Formula & Space group & Case & Functional & Remark & Result \\
\hline
diamond-cubic Ge & Fd-3m & Bi on Ge's site next to P on Ge's site, at the measured lattice, charge 0, atom: Bi with 3 Ge at 2.71 Å and 1 P at 3.26 Å, part of the defect & r²SCAN & - & Bi Bader charge q (ground state) 0.19 e \\
additional bismuth atom in the amorphous Ta$_{50}$C$_{25}$N$_{25}$ matrix & - & relaxed from the largest voids, mean over sites & r²SCAN & a learned potential made the glass & Bi Bader charge at the local minimum -0.25 e; V$_{Bader}$(Bi) at the energy minimum 24.0 Å3; local moment on the Bi atom at its resting site 0 μB; shortest Bi–X distance (X = any atom), relaxed geometry 2.50 angstrom \\
Au & Fm$\bar{3}$m, No. 225 & vacancy-assisted bismuth migration, on Au's site, paired with a vacancy of Au & r²SCAN & - & Bader atomic charge of bismuth in the transition-state configuration 0.78 e; transition-state bismuth magnetic moment 0 μB; relaxation volume at the saddle point 6.7 Å3; minimum Bi-Au distance at the transition state 2.92 angstrom \\
single Bi impurity in porous organosilicate glass (SiCOH) with methyl groups numbering two-thirds of the Si atoms & - & charge 0, mean over cells & r²SCAN & the glass is a bond-switching model & Bader charge of bismuth (Bi) at the beginning of the diffusion hop 0.07 e; net spin moment at the initial site of the migration path 3 μB; minimum Bi–neighbour separation at the beginning of the migration path 3.41 angstrom; strain energy of the glass in the initial state of migration 0.00 eV \\
Mo$_{2}$N & I4$_{1}$/amd, No. 141 & bismuth dopant on a nitrogen site & r²SCAN & - & partial charge on bismuth from Bader analysis -0.51 e; μ(Bi) 0 μB; relaxation volume ΔV$_{rel}$ 27.5 Å3; closest Bi-Mo contact 2.48 angstrom; closest Bi-N contact 2.92 angstrom \\
IrO2 & P42/mnm & Bi migration by the vacancy mechanism, on Ir's site, paired with a vacancy of Ir & r²SCAN & - & Bader atomic charge of bismuth in the transition-state configuration 2.28 e; transition-state bismuth magnetic moment 0 μB; relaxation volume at the saddle point 13.6 Å3; minimum Bi-O distance at the transition state 2.13 angstrom \\
Cu & Fm$\bar{3}$m, No. 225 & decohesion at a (111) layer of bismuth atoms substituting for copper, 9.04 Bi per nm² or 1 per 2 primitive cells of the plane, neutral cell, cut between atomic planes 2.06 Å apart, with Bi on the relaxed surface after cleaving & r²SCAN & - & partial charge on bismuth from Bader analysis 0.05 e; closest Bi–Bi separation 2.527 angstrom; Bi height above the topmost host atom 1.42 angstrom \\